Computed values

crystal & case & method & remark & transition level above valence band of amorphous HfO2 (+2/0) [eV] \\
\hline
an O vacancy with added 2 F near the interface of amorphous HfO2 on amorphous SiO2 & 2.7 Å into the amorphous HfO2 from interface 1 & HSE06 & one site in one model; includes a wider rearrangement of the stack; involves a charge at which the stack's own anions bond to each other; this method missed its lab check & 1.12 \\